DFT results

At the DFT-PBEsol level, VHf₃O₈ [C2/m, #12] shows a shortest bond length from Hf to its first coordination sphere of 2.043 Å and a maximum first-shell Hf–neighbour separation r_max of 2.099 Å.
According to DFT-PBE, Ta₂ZrHf₃N₆ [C2, #5] has a shortest bond length from Hf to its first coordination sphere of 2.241 Å and a maximum first-shell Hf–neighbour separation r_max of 2.280 Å.